First-principles data

| crystal | symmetry | theory | result |
|---|---|---|---|
| C$_{6}$H$_{6}$N$_{4}$S$_{2}$ | P2$_{1}$/c | r2SCAN+rVV10 | single-crystal elastic constant C11 27.1 GPa; single-crystal elastic constant C12 12.5 GPa; single-crystal elastic constant C13 14.5 GPa; single-crystal elastic constant C22 25.1 GPa; single-crystal elastic constant C23 19.8 GPa; single-crystal elastic constant C33 32.1 GPa |
| Co$_{2}$(TeO$_{3}$)F$_{2}$ | Pnma | r2SCAN+U | net magnetic moment μ 0.00 μB per atom |